At the HISS level, a neutral Zr interstitial in HfZr2O in Pnna (32-atom cell) shows a DOS within ~0.4 eV of EF of 0.384 states/eV per atom.
According to DFT-r2SCAN, a (10-10) slab of Al4AgYGe2 in #166 (3.6 Å film) has a work function Φ of 4.3 eV.
According to r2SCAN+D3(BJ), Nb2Hf4C3N3 in #10 has a DOS within ~0.4 eV of EF of 0.267 states/eV per atom.
According to DFT (LDA), Fe2NiPt in P4/mmm has a net spin moment of 1.6 Bohr magnetons per atom.
According to DFT-HSE06, a (100) slab of PtHfSr in #129 (11.7 Å film) (remark: doubtful: it includes the strain energy of another functional's geometry) has a surface formation energy of 1.2 J m⁻².
At the DFT-PBEsol level, a (10-10) thin film of AuIr2Y3Mg3 (about 13 Å thick (on the ordered crystal's own axes), with La for the outermost Y) shows a mean nearest-neighbour distance of 2.731 Å, a thickness t measured between outermost atomic centres of 11.88 Å and a dNN between a substituted site and the rest of the film of 2.660 Å.
At the MVS level, CdBr2 in #166 shows an effective mass of electrons of 0.34 m₀.
At the DFT (LDA) level, a (11-20) slab of BiCdSb in #156 (6.4 Å film) (remark: doubtful: it includes the strain energy of another functional's geometry) shows a surface formation energy of 0.5 J m⁻².